Simulation summary

In2Sb4Te9 in Cm, two-dimensional (2D) nanosheet, 1 layer | r2SCAN+D3(BJ) (remark: doubtful) | E_vac − E_CBM 4.6 eV
Cs2I6Th (10-10) in P-3m1, 14.5 Å film | r2SCAN+rVV10 | E_vac − E_CBM 2.3 eV
GeSb2Se4 in R3m, sheet, 1 layer | rev-vdW-DF2 (remark: doubtful) | E_vac − E_CBM 5.8 eV
Ag2GeHgTe4 (100) in I-42m, 12.7 Å film | PBEsol | E_vac − E_CBM 4.7 eV
BiCa2MgSb (010) in Cmc21, 8.7 Å film | PBEsol | E_vac − E_CBM 3.0 eV
Ag2GeO3 (100) in Cmc21, 9.7 Å film | PBEsol | E_vac − E_CBM 5.1 eV
BeSe2Zn (010) in Pmc21, 13.2 Å film | r2SCAN+D3(BJ) | E_vac − E_CBM 2.9 eV
vacancy-ordered double perovskite Cl6Cs2Zr (111), 12.0 Å film | TPSS | E_vac − E_CBM 2.9 eV
BiCsNa2 (110) in Fm-3m, 5.7 Å film | HSE06 | E_vac − E_CBM 1.8 eV
AsSe3Tl3 (11-20) in R3m, 14.7 Å film | r²SCAN | E_vac − E_CBM 3.5 eV
Sb2SeTe2 in P21/m, sheet, 2 layers | HSE12s | E_vac − E_CBM 4.4 eV
Al2Ge2O7 (010) in P21/c, 4.8 Å film | r²SCAN | E_vac − E_CBM 4.2 eV